Simulation summary

cubic TiRu (space group Pm3̄m, No. 221), point defect Au_Ti by PBEsol on r2SCAN geometries (remark: not checked against measurements; may not be converged with the cell's size) => defect formation energy of dissolved Au, chemical potentials fixed by bulk Au and bulk Ti 2.17 eV